First-principles data

Crystal	Space group	Method	Formation energy [eV/atom]
LuNbO4	P4/nbm	r²SCAN+U	-3.51
MoSi2O5(AsO4)	Ccc2	HSE06	-2.15
tetragonal Hf₂Pd₂In	P4/mbm, No. 127	r²SCAN	-0.68
monoclinic Ac₂Ti₃Si₂O₁₃	Cm, No. 8	r²SCAN	-3.35